{"compound": "CrMoW2C3N", "space_group": "P1", "method": "PBEsol+DMFT", "largest lasting moment of a d shell in the paramagnet [μB]": 0.119, "largest instantaneous moment of a d shell [μB]": 1.881, "mass enhancement of the quasiparticles": 1.089}
{"compound": "ordered VSnS0.5Se3.5", "space_group": "Cm", "system": "substitutional P impurity at the Se site (site 5 of 7), 7.14% P", "method": "PBEsol+DMFT", "largest lasting moment of a d shell in the paramagnet [μB]": 1.000, "largest instantaneous moment of a d shell [μB]": 2.011}